SCAN+rVV10 gives Co2ZnSi2 (space group P4/mbm) a computed band gap of 0.00 eV.